DFT results

[r2SCAN ΔSCF] amorphous In-Ga-Zn-O (In:Ga:Zn = 4:2:3), O atom (neighbours Zn at 2.06 Å (which has 4 O), In at 2.14 Å (6 O), In at 2.15 Å (6 O), In at 2.20 Å (5 O)), pristine, quenched model 1 (remark: not checked against measurements; a learned potential made the glass): O 1s chemical shift in binding energy, referenced to the average of all O sites in the defect-free film = 0.08 eV
[ωB97X-D3(BJ)] gaseous CoS2⁺, quintet, rearranged, cation of: cobalt disulfide (remark: a ground state's spin is unsure): Hirshfeld charge of the cobalt atom = 0.68 e, charge on each sulfur atom by Hirshfeld partitioning = 0.16 e, Co Hirshfeld spin population = 2.45, Hirshfeld spin density on each sulfur atom = 0.78
[RPBE on r2SCAN geometries] an extra Al atom in amorphous Ru50Zr50, relaxed from the largest voids, mean over sites (remark: the same calculation in r2SCAN missed its lab check; a learned potential made the glass; single hops understate the barrier to diffusion): minimum single-hop barrier = 1.04 eV
[ωB97M-V/SMD//B3LYP-D4 with 12 explicit outer waters] [Cu(CN)4]³⁻ in aqueous solution, tetrahedral, singlet, ligand bound by 4 C; ligand, in any protonation state: cyanide: total IAO charge on the outer water molecules = -0.51 e
[r2SCAN+rVV10] t-ZrO2 (P42/nmc), in-plane cell vectors of the polar phase's (111) plane scaled by -3% biaxial strain, own orientation of lowest energy (remark: the tetragonal cell is distorted, and is tetragonal only on average): average Bader charge of Zr = 2.68 e, average Bader charge of O = -1.34 e
[r2SCAN+rVV10] anatase TiO2 with 1 Si for Ti in 8 formula units, (101) film at 0% biaxial strain, space group P-42m (remark: not checked against measurements): mean bond distance around Ti = 1.940 Å, shortest Ti–ligand distance = 1.915 Å, CN_eff(Ti) = 5.9, greatest distance of any Ti atom from its ideal site = 0.07 Å, mean bond distance around Si = 1.801 Å, shortest Si–ligand distance = 1.776 Å
[DFT (PBEsol)] Si, Se substitutional (Se_Si), charge state +1, 1 unpaired electron (remark: from a small supercell, whose images affect the defect strongly): shortest Se–Si distance around Se (×3) = 2.52 Å, Se–Si bond-stretching stiffness for each of the 3 Si atoms closest to Se = 2.4 eV/Å², interatomic distance r(Se–Si) to the 4th closest Si atom = 2.53 Å, spring constant along the line from selenium to the 4th closest silicon atom = 2.9 eV/Å²
[r2SCAN+rVV10//rev-vdW-DF2] reaction TaBr5* + AlH2* → TaBr4* + AlH2Br* on the Al-terminated Al3Ta(110) surface (remark: this method puts whole depositions too far uphill): reaction energy with each species adsorbed separately = -1.62 eV
[PBEsol + Boltzmann transport with electron-phonon scattering] B2 RuGa (Pm-3m) (remark: the same calculation in r2SCAN missed its lab check): intrinsic (phonon-limited) resistivity ρ at 295 K = 10.8 micro-ohm cm, electron mean free path λ at 295 K, from the ρλ product and the phonon-limited resistivity = 5.27 nm
[r2SCAN on r2SCAN+rVV10 geometries] (101) face of alpha-cristobalite SiO2 carrying 4.9 hydroxyls per square nanometre as single silanols, adsorbed product of the step O-Hf(C5H5)(NMe2)2* + O3 → O-Hf(C5H5)(NMe2)(NMeCH2-OOOH)* (earlier: HfCp(NMe2)3 binds at O-H and loses NMe2 as HNMe2), coverage 0.61 × 10¹⁴ cm⁻² (remark: the product may have lower forms): ΔVL on adsorption with respect to the adsorbate-free substrate = -0.70 eV
[r2SCAN + Kubo-Greenwood on PBEsol geometries] amorphous phase of CoSi2, quenched from the liquid, stationary atoms (remark: this method missed its lab check on glasses; the true value may be far higher, owing to localization; such Si-rich glasses come out far too low; not fully relaxed; a learned potential made the glass): ρ_0 = 325 micro-ohm cm
[spin-polarized r2SCAN+rVV10 on geometries relaxed without spin] polar tetragonal (P4mm) PbTiO3(001) slab between the (001) faces of two short-circuited silver electrodes, 17 cation planes thick, ending in TiO2, fcc Ag strained to fit the film, abrupt single-domain model (remark: the same calculation in r2SCAN+rVV10 missed its lab check; the electrode is strained by up to 5.0%; carriers spilled into the film in r2SCAN+rVV10, so barriers and fields reflect a pinned band edge, not the interface; includes any change in the interface's bonding): change in electron barrier height on polarisation reversal (pointing away from the electrode minus towards it) = 1.16 eV